Calculated properties

Q: What does r2SCAN give for a (11-20)-oriented Ca4In3 surface (R-3) (14.5 Å film)?
A: The electron work function is 2.91 eV.

Task: estimate the r2SCAN result for As substituting for O (next to 1 Cu) in Ca2CuO3 (Immm) (1 in 15).
Answer: N(E) within ~0.4 eV of EF 0.226 states/eV per atom

Task: estimate the r2SCAN result for MgLa2Pd3As4 (C222).
Answer: N(E) within ~0.4 eV of EF 0.316 states/eV per atom

Q: What does vdW-DF3-opt1 give for O_{i}× in ScPdIn5 (P4/mmm) (28-atom cell)?
A: The N(E) within ~0.4 eV of EF is 0.400 states/eV per atom.

Q: What does HSE06 give for a (11-20) film of LaIrZn (about 11 Å thick, with Ru for the outermost Ir)?
A: The electron work function is 3.22 eV.

Task: estimate the HSE06 result for Ge_{Al} (site 2 of 3) in Ga5Al3Sb8 (Cm) (1 in 6).
Answer: calculated width of the largest electronic gap close to EF 0.227 eV and calculated energy separation between the highest filled and lowest empty states 0.000 eV

Q: What does PBEsol give for V_{Se}× (site 2 of 4) in Ge6SSe4Te (P1) (24-atom cell)?
A: The mean outward relaxation of the nearest neighbours around the defect is -1.134 Å and the maximum displacement of a host atom from its unrelaxed position is 3.005 Å.

Task: estimate the r2SCAN+SOC result for a neutral Al-on-Zn antisite (site 1 of 3) in Sr2Zn4AlGe3 (P-4m2) (30-atom cell, from the pure elements) (remark: doubtful: it includes the strain energy of another functional's geometry).
Answer: defect formation energy 0.03 eV

Q: What does TASK give for YBO2Se (Cmc21)?
A: The average electron effective mass is 1.78 m0.

Task: estimate the vdW-DF3-opt1 result for TiTaGe (I4/mmm).
Answer: N(E) within ~0.4 eV of EF 0.641 states/eV per atom

Task: estimate the MACE-MPA-0 (machine-learned potential) result for Zn_{Cd} in chalcopyrite CdGeAs2 (I-42d) (1 in 10).
Answer: substitution energy E_sub -0.17 eV

Q: What does r2SCAN+D3(BJ)-ATM give for a (110)-oriented CaZnSn surface (F-43m) (11.7 Å film)?
A: The surface energy σ is 1.00 J m⁻².